First-principles data

Q: What does r2SCAN give for LiGe (space group Cmcm)?
A: The G-modulus is 21 GPa and the Young's modulus (Y) is 53 GPa.